DFT results

r2SCAN run on ScP2 (space group P21/c) finished: atomic volume = 17.1 Å³ per atom